Computed values

GGA-PBE predicts that MgCdC₁₂ (No. 191) (remark: doubtful: it relaxed to a cell whose proportions differ from the given one's by over 8%) has an E_f of 0.07 eV atom⁻¹.